First-principles data

CdSn2O3 (C2/m) by r2SCAN+D3(BJ)-ATM -> harmonic average of the effective mass of holes over crystal directions 1.266 m₀
tetragonal lead titanium oxide, at 16 GPa by r2SCAN -> harmonic average of the effective mass of holes over crystal directions 0.427 m₀
orthorhombic ordered GeTe₀.₅Se₀.₅ (Pmc2₁, no. 26) by LDA -> harmonic average of the effective mass of holes over crystal directions 0.300 m₀
HfZrGe2O8 (I-4m2) by PBE -> harmonic average of the effective mass of holes over crystal directions 2.432 m₀
monoclinic LaScBr₄Cl₂ (Pm, no. 6), -1.5% uniaxial strain along [001] by r2SCAN (remark: doubtful: the cell may not be fully relaxed) -> harmonic average of the effective mass of holes over crystal directions 2.168 m₀, strain-induced change in total energy 0.890 meV/atom, uniaxial stress (tension positive) -0.172 GPa
tetragonal K₃ScF₂Cl₄ (I4/mmm, no. 139) by r2SCAN (remark: doubtful) -> harmonic average of the effective mass of holes over crystal directions 5.100 m₀
cubic K₂Sn₂O₃ (I2₁3, no. 199) by WC -> harmonic average of the effective mass of holes over crystal directions 0.183 m₀
otavite (CdCO3) (R-3c) by PBEsol -> harmonic average of the effective mass of holes over crystal directions 1.643 m₀
orthorhombic ordered Cd₀.₅Zn₀.₅S (Ima2, no. 46), -4.5% biaxial strain in the (100) plane by PBE -> harmonic average of the effective mass of holes over crystal directions 0.481 m₀, strain-induced change in total energy 31.29 meV/atom, average in-plane normal stress (+ tensile, − compressive) -4.629 GPa
orthorhombic ScTaO₄ (scandium orthotantalate) (Cmc2₁, no. 36) by PBEsol (remark: doubtful) -> harmonic average of the effective mass of holes over crystal directions 1.429 m₀
Al7As3PSb3 (P1) by PBE -> harmonic average of the effective mass of holes over crystal directions 0.225 m₀
cubic TiRuTe (F4̄3m, no. 216) by PBEsol -> harmonic average of the effective mass of holes over crystal directions 0.607 m₀, G_VRH 58.76 GPa, Young's modulus (Voigt–Reuss–Hill average) 157.4 GPa, elastic modulus C11 242.0 GPa, elastic modulus C12 123.7 GPa
cubic ordered Sc₀.₂₅Al₀.₇₅N (P4̄3m, no. 215) by r2SCAN -> harmonic average of the effective mass of holes over crystal directions 2.012 m₀
Sn5ZnO6 (Cm) by r2SCAN -> harmonic average of the effective mass of holes over crystal directions 0.958 m₀
tetragonal BeCdSi₂P₄ (I4̄, no. 82), at 4 GPa by PBE -> harmonic average of the effective mass of holes over crystal directions 0.314 m₀
cubic Cs₂ReCl₆ (cesium hexachlororhenate(IV)) (Fm3̄m, no. 225) by PBEsol -> harmonic average of the effective mass of holes over crystal directions 2.489 m₀, largest atomic spin magnetic moment 2.286 μ_B
orthorhombic LiInSeTe (I2₁2₁2₁, no. 24), +0.75% biaxial strain in the (001) plane by AM05 -> harmonic average of the effective mass of holes over crystal directions 0.399 m₀, strain-induced change in total energy 0.518 meV/atom, average in-plane normal stress (+ tensile, − compressive) 0.205 GPa
demicheleite-(Cl) (bismuth sulfide chloride), -4.5% uniaxial strain along [010] by LDA -> harmonic average of the effective mass of holes over crystal directions 0.534 m₀, strain-induced change in total energy 8.805 meV/atom, uniaxial stress (tension positive) -2.708 GPa
cubic perovskite sodium niobium oxide by WC (remark: doubtful) -> harmonic average of the effective mass of holes over crystal directions 1.605 m₀
cubic Sn₂ScTaO₆ (Fm3̄m, no. 225), at 20 GPa by LAK -> harmonic average of the effective mass of holes over crystal directions 0.404 m₀
monoclinic Bi₄PO₄Br (C2/m, no. 12) by PBEsol (remark: doubtful: the gap is so narrow that the bands may be inverted) -> harmonic average of the effective mass of holes over crystal directions 0.362 m₀
monoclinic InAlO₃ (Cm, no. 8) by r2SCAN (remark: doubtful) -> harmonic average of the effective mass of holes over crystal directions 2.729 m₀
orthorhombic Ti₃N₂O₃ (Cmc2₁, no. 36), +1.6% biaxial strain in the (001) plane by PBE (remark: doubtful) -> harmonic average of the effective mass of holes over crystal directions 1.760 m₀
Al6As5Sb (P3m1) by GLLB-SC -> harmonic average of the effective mass of holes over crystal directions 0.308 m₀